DFT results

Ca5La [Amm2]
functional: r2SCAN
E_f: 0.02 eV per atom

V2Fe3Al [Cmmm]
functional: r2SCAN
per-atom electron population of the occupied V(3d) states: 3.9
DOS-weighted average of E − EF over occupied V 3d states: -2.29 eV
per-atom electron population of the occupied Fe(3d) states: 6.9
DOS-weighted average of E − EF over occupied Fe 3d states: -2.32 eV
per-atom electron population of the occupied Al(3p) states: 2.6
DOS-weighted average of E − EF over occupied Al 3p states: -3.71 eV